Task: estimate the SevenNet-l3i5 (machine-learned potential) result for PbSiGe6C2 in Pmm2 (2 + 2 superlattice).
Answer: V/N 19.2 Å³ per atom

Task: estimate the SOGGA result for Na4SiGeO6 in Cm, #8 ((1+1) SL).
Answer: V/N 13.4 Å³ per atom

Q: What does MACE-MPA-0 (machine-learned potential) give for Cu3AsSe2S2 in P-42m, #111 ((2+2) SL)?
A: The V/N is 20.4 Å³ per atom.

Task: estimate the DFT-PBEsol result for Co3PtZr2Si4 in P-4m2, #115.
Answer: V/N 13.7 Å³ per atom